According to SCAN, BePbZnCdS₄ (I4̄) has an electron effective mass of 0.51 m₀.